Task: estimate the r2SCAN+rVV10 result for P at the S position (P_S) (site 1 of 2) in GaHS in P1 (1 out of 8).
Answer: total spin moment per cell 1 μ_B and maximum local spin moment 0.293 μ_B

Q: What does TASK give for Ni substituting for Li in Li2O in Fm-3m (1 in 32)?
A: The total spin moment per cell is 1 μ_B and the maximum local spin moment is 0.996 μ_B.

Task: estimate the SOGGA11 result for the neutral Zn vacancy (V_Zn) (site 3 of 4) in Mg3S2Se5Zn4 in R3m (42-atom simulation cell) (remark: doubtful: the moment doesn't fit the electron count, so bands are partly filled on this k-mesh).
Answer: total spin moment per cell 1 μ_B and maximum local spin moment 0.180 μ_B

Task: estimate the DFT-r2SCAN result for the neutral Cl vacancy (V_Cl) in Cl3GeNa in R3c (30-atom simulation cell).
Answer: total spin moment per cell 1 μ_B and maximum local spin moment 0.347 μ_B

Task: estimate the DFT-r2SCAN result for a neutral Fe-on-Ir antisite in FeIr4Co3 in I4/mmm (32-atom cell) (remark: doubtful).
Answer: total spin moment per cell 49.26 μ_B

Q: What does DFT-r2SCAN give for the neutral N vacancy (V_N) (site 8 of 8) in Al5GaIn2N8 in Cm (32-atom simulation cell) (remark: doubtful: the moment doesn't fit the electron count, so bands are partly filled on this k-mesh)?
A: The total spin moment per cell is 0.555 μ_B and the maximum local spin moment is 0.051 μ_B.

Task: estimate the DFT-r2SCAN result for the neutral N vacancy (V_N) in Cl3Gd2N in Pbcn (24-atom simulation cell) (remark: doubtful).
Answer: total spin moment per cell 56.85 μ_B and maximum local spin moment 6.867 μ_B

Task: estimate the r2SCAN+rVV10 result for a neutral Mo antisite on the S site (Mo_S) (site 3 of 5) in Mo3S5Se in P3m1 (36-atom simulation cell).
Answer: total spin moment per cell 2 μ_B and maximum local spin moment 1.937 μ_B

Task: estimate the SCAN+rVV10 result for O at the F position (O_F) in CrF6Ni in R-3 (1 out of 24).
Answer: total spin moment per cell 1 μ_B and maximum local spin moment 1.983 μ_B

Q: What does DFT-r2SCAN give for the neutral In vacancy (V_In) (site 2 of 2) in GaIn2O6Sc in Cm (30-atom simulation cell)?
A: The total spin moment per cell is 3 μ_B and the maximum local spin moment is 0.724 μ_B.

Q: What does DFT-HSE06 give for Zr at the Ti position (Zr_Ti) (next to 4 Pt, 4 Ti and 4 Zn) in Pt2Ti3Zn in Pmma (1 out of 12) (remark: doubtful)?
A: The total spin moment per cell is 8.463 μ_B and the maximum local spin moment is 0.872 μ_B.

Q: What does DFT-r2SCAN give for the neutral La vacancy (V_La) (next to 1 At and 8 Cl) in AtCl5La2 in Pm (32-atom simulation cell) (remark: doubtful)?
A: The total spin moment per cell is 3 μ_B.

Q: What does HISS give for the neutral Cl vacancy (V_Cl) in CdCl6CsSc in P312 (27-atom simulation cell)?
A: The total spin moment per cell is 1 μ_B.

Task: estimate the DFT-PBEsol result for P at the C position (P_C) (next to 1 H) in ZnC4H2O4 in C2/c (1 out of 16).
Answer: total spin moment per cell 1 μ_B and maximum local spin moment 0.135 μ_B

Q: What does vdW-DF-cx give for Sn at the Sb position (Sn_Sb) in BiCa2O6Sb in R-3 (1 out of 4) (remark: doubtful)?
A: The total spin moment per cell is 0.137 μ_B and the maximum local spin moment is 0.009 μ_B.

Task: estimate the DFT-PBEsol result for Sb substituting for Si in CaZrSi2O7 in C2 (1 in 6).
Answer: total spin moment per cell 1 μ_B and maximum local spin moment 0.220 μ_B